Calculations on Si-terminated fluorite NiSi2(111) under a thin melt-quenched Ru layer (capping layer with 30 atoms per nm², sample mean (N = 2), cut leaving 0.78 Å from the top plane to the (Ni) plane just below, surface cell A = 151 Å²) with r2SCAN (remark: a learned potential made the layer) yield a mean Ni-Ru bond length at the interface with the substrate, added-atom bonds only of 2.77 Å and a mean Si-Ru bond length at the interface with the substrate, added-atom bonds only of 2.49 Å.